Calculated properties

Compound	Space group	Theory	Result
Ga2Ta	I4_1/amd	r²SCAN	principal EFG component Vzz at the Ta site 1.94 ×10²¹ V/m²; asymmetry parameter η of the Ta EFG tensor 0.89; size of the Ta NMR quadrupolar coupling CQ 149 MHz; Ta NQR frequency ν_NQR (highest line) 29.2 MHz
In3Tl2RbBr6	C2/m	r2SCAN+rVV10 shifted to the HSE06 gap	zero-frequency electronic refractive index 2.19; ε_inf 4.79; optical constant n at 589 nm 2.36; optical anisotropy Δn in the long-wavelength limit 0.005; optical birefringence at 589 nm 0.016; threshold energy for direct absorption of 1 per micrometer 2.57 eV